{"compound": "MgZnSe2 (magnesium zinc selenide)", "space_group": "P-4m2", "system": "Ir substituting for Zn (Ir_Zn), an ordered alloy", "method": "r²SCAN+rVV10", "Bader charge of the Ir atom in charge state +2 [e]": 0.32, "Bader charge of the Ir atom in charge state +1 [e]": 0.30, "Bader charge of the Ir atom in charge state 0 [e]": 0.26, "Bader charge of the Ir atom in charge state -1 [e]": -0.03}
{"compound": "InAlP2 (indium aluminum phosphide)", "space_group": "P-4m2", "system": "Ir substituting for Al (Ir_Al)", "method": "DFT-r2SCAN", "Bader charge of the Ir atom in charge state +2 [e]": -0.15, "Bader charge of the Ir atom in charge state +1 [e]": -0.12}